Calculated properties

According to harmonic transition-state theory on r²SCAN+rVV10//rev-vdW-DF2, the decomposition of SiH3N(CH3)2* to SiH2N(CH3)2* + H* over Ni/Si-terminated NiSi(111) in the presence of coadsorbed N(CH3)2 (3.5 nm⁻²) (1.16 nm² cell) (remark: the same calculation in rev-vdW-DF2 missed its lab check on clean surfaces' barriers; an adsorbed state may be short-lived; the barrier may be far too high, as the path may not begin at the reactant's lowest pose; getting through the layer probably has a higher barrier; may be too fast, as any rise to the separated fragments isn't counted) has a log10 k_f(200 °C) in s⁻¹ of 8.9, a log10 k_f(300 °C) in s⁻¹ of 9.3 and a log10 k_f(400 °C) in s⁻¹ of 9.5.